With rev-vdW-DF2//r2SCAN+rVV10, we obtain for the reaction MoO2Cl2 → MoO2Cl* + Cl* at a full inhibitor layer of ethanol (bound by EtOH → C2H5O* + ½ H2; 5.7 per nm²) on bare ruthenium(0001) (1.57 nm² cell) (remark: not checked against measurements; the inhibitors move aside, over an unknown barrier; the top may be a constrained point on the way into the layer) a transition-state energy referenced to the reactants at infinite separation of 0.16 eV.
With harmonic transition-state theory on r2SCAN+rVV10//rev-vdW-DF2, we obtain for the reaction Rh(acac)(CO)2* + O* → Rh(CH3C(O)CHC(CH2)O)(CO)2* + OH* on Rh(111) precovered with 5.1 O per nm² (1.57 nm² cell, acac: acetylacetonate) (remark: the same calculation in rev-vdW-DF2 missed its lab check on clean surfaces' barriers; the slab's lower magnetic state isn't used; may be too fast, as any rise to the separated fragments isn't counted) a log10 k_fwd (s⁻¹ per site, unit coverages) at 200 °C of 3.2, a log10 k_fwd (s⁻¹ per site, unit coverages) at 300 °C of 4.8 and a log10 k_fwd (s⁻¹ per site, unit coverages) at 400 °C of 5.9.
With ωB97M-V//r2SCAN+rVV10, we obtain for the reaction O-H* + Zr(NMe2)4 → O-Zr(NMe2)3* + HNMe2 (first ligand exchange) on hydroxylated monoclinic ZrO2(001) surface with a bridging OH density of 7.5 nm⁻² (1.07 nm² cell) (remark: not checked against measurements; other bonds change too) an energy of the separated products relative to the separated reactants of -3.05 eV and a reaction energy to the adsorbed product state, referenced to the separated reactants, before desorption of -3.05 eV.
Calculations on an added Al atom in a-Pd80Si20 (relaxed from the largest voids, mean over sites) with r²SCAN (remark: a learned potential made the glass) yield a Q_B(Al) at the TS of the lowest-E_a hop of 2.02 e, a volume assigned to aluminum by Bader partitioning at the transition state of the lowest-activation-energy hop of 5.8 Å³, an on-site magnetic moment of aluminum at the saddle point of the lowest-activation-energy hop of 0.0 μ_B and a d_NN(Al) at the saddle point of the lowest-barrier hop of 2.37 Å.
Calculations on the gas-phase reaction CdF → Cd + F with a collision-limit estimate on r2SCAN-D4//PBE0-D3(BJ) (remark: not checked against measurements) yield a maximum possible log10 k∞ at 200 °C, k∞ in s⁻¹ of -15.3, a maximum possible log10 k∞ at 300 °C, k∞ in s⁻¹ of -10.1 and a maximum possible log10 k∞ at 400 °C, k∞ in s⁻¹ of -6.5.
Calculations on the aqueous cleavage of the Si-Si bond of SiH(OH)-SiH2 in the ring SiH(OH)(SiH2)4 (a cluster model of amorphous silicon) by F⁻ (3 further explicit waters, etchant at 1 mol/L, associative path) with ωB97M-V/SMD//B3LYP-D4 (remark: this method missed its lab check) yield a ΔG_PC relative to isolated reactants (T = 25 °C) of -66.7 kJ mol⁻¹.
With transition-state theory on r2SCAN+rVV10, we obtain for the reaction C2H2N3* + H2 → triazole + H* at a full inhibitor layer of 1,2,4-triazole (bound by triazole + OH* → C2H2N3* + H2O; 2.7 per nm²) on amorphous Al2O3 surface with an OH density of 7.2 nm⁻² (1.11 nm² cell, gas at 10 Pa) (remark: this method missed its lab check on layers' densities and losses; one patch of a glass that a learned potential made; the slab has a lower form) a common logarithm of k_des in s⁻¹ for the volatile product at 250 °C of 9.5 and a base-10 logarithm of the reactive sticking coefficient, 250 °C of -28.2.
Calculations on the aqueous [Sb(C5H7O2)(OH)2] complex (seesaw, singlet, ligand bound by 2 carbonyl O; ligand, in any protonation state: acetylacetonate) with ωB97M-V/SMD//B3LYP-D4 with no outer waters yield a lowest Wiberg bond order from Sb to the ligand's carbonyl O of 0.26, a highest Wiberg bond order from Sb to the ligand's carbonyl O of 0.49, a lowest Sb–OH Wiberg bond index of 0.65 and a highest Wiberg bond index (WBI) between Sb and a hydroxide ligand of 0.70.
With HSE06 ΔSCF on r2SCAN geometries, we obtain for an O atom (of a hydroxyl; neighbours Ga at 2.02 Å (which has 5 O), In at 2.06 Å (5 O); H at 0.981 Å; 0.98 Å from the defect) at interstitial H (charge +1; as a hydroxyl; nearest metals Ga at 2.5 Å, Ga at 2.6 Å, Zn at 2.6 Å, In at 2.7 Å and Ga at 2.9 Å) in amorphous InGaZnO4 of low density (5.24 g/cm³) (remark: a learned potential made the glass; without the cell's charged background, about 0.2 eV higher per unit of positive charge) an O 1s core-level binding energy shift relative to the O average in the defect-free film of 0.97 eV.
Calculations on the reaction Ge2H6(g) → GeH3* + GeH3* (dissociative adsorption; the two halves go to facing atoms of two dimer rows) at whichever two nearby dimer atoms give the lowest path (bare Si and bare Si) on adsorbate-free Si(001)-(2×1) strained biaxially by +3.0% in the surface plane (2.51 nm² cell) with rev-vdW-DF2//r2SCAN+rVV10 (remark: not checked against measurements; the path was followed in a higher electronic state) yield an energy of the product relative to the separated reactants of -2.11 eV.
Calculations on the SnS-type GeS monolayer (at -2% biaxial strain, relaxed from a polar start) with GGA-PBEsol (remark: not checked against measurements) yield an armchair lattice parameter a_ac of 3.951 Å, a lattice parameter (zigzag) of 3.661 Å, an out-of-plane distance Δz between the two surface atomic planes of 2.42 Å, an in-plane polar displacement of the cations along the armchair (AC) direction of 0.288 Å, a 2D polarization (in-plane) of 350 pC/m and a cation effective charge over the full polar displacement of 5.5 e.
Calculations on an O vacancy near the interface of amorphous HfO2 on amorphous InGaZn4O7 (5.1 Å into the amorphous InGaZn4O7 from interface 2, at a site bonded to 2 Ga + 2 Zn) with HSE (remark: one site in one model; one charge is only metastable; the glass itself may hold the carrier; the defect moves or rebonds away from this site; a lower structure may be missing; this method missed its lab check) yield a Fermi level above the amorphous InGaZn4O7 VBM at which charge states +2 and 0 have equal formation energy of 3.07 eV, a trap level (+2/0) below E_C of a-InGaZn4O7 of -0.59 eV, a Fermi level above the amorphous HfO2 VBM at which charge states +2 and 0 have equal formation energy of 3.10 eV and a trap level (+2/0) below E_C of a-HfO2 of 2.46 eV.
Calculations on a substitutional Sn impurity at the As site in c-BAs with DD-RSH-CAM (remark: this charge state isn't settled) yield a nearest-neighbour Sn–B distance, charge state +1 of 2.17 Å, a distance of the Sn atom from the lattice site, charge +1 of 0.04 Å, a nearest-neighbour Sn–B distance, charge state 0 of 2.18 Å and a distance of the Sn atom from the lattice site, charge 0 of 0.03 Å.
Calculations on HfMoGe (No. 62) (r2SCAN structure, axes b < a < c) with r2SCAN + SOC yield a mean Fermi velocity v_F of 4.18 ×10⁵ m/s.
Calculations on the third transition state in the aqueous cleavage of the Si-O bond of Si(OSiH3)(OH)2-OSiH3 (a cluster model of SiO2) by H2O2 (keeping its O-O bond) (3 further explicit waters, etchant at 1 mol/L, associative path; at this point: Si-O breaks) with B3LYP-D4/C-PCM yield an internuclear distance of the scissile Si–O bond to the leaving group of 2.218 Å and a magnitude of the imaginary vibrational frequency of 113 cm⁻¹.
Calculations on Au in an interstitial position in quartz (SiO2) (No. 154) (charge 0, spin 1/2, about C1 symmetry, nucleus: O with 2 Si at 1.62 to 1.63 Å, 3.07 Å from the atom with the most spin) with DD-PBE0 on HSE06 geometries (remark: this charge is never the stable one) yield an a_iso(¹⁷O) of -12.9 MHz, a ¹⁷O anisotropic HFCC A_aniso (A∥ = A_iso + 2A_aniso) of -1.25 MHz, an electric quadrupole interaction constant eQV_zz/h of O-17 of -5.57 MHz and a net spin within the atom's Voronoi cell of 0.015 electrons.